PBE+U run on Na2MnP2O7 [Imma] finished: net magnetic moment μ = 0.0 Bohr magnetons per atom
PBE+U run on GdFe5Ge7 [Imm2, No. 44] finished: net magnetic moment μ = 0.0 Bohr magnetons per atom
SCAN run on PbSrRu2O6 [Fm-3m, No. 225], pressure: 6 GPa (remark: doubtful) finished: net magnetic moment μ = 0.4 Bohr magnetons per atom
LDA run on Ag2CoSnO4 [C2/m, No. 12], ferromagnetic order finished: net magnetic moment μ = 0.4 Bohr magnetons per atom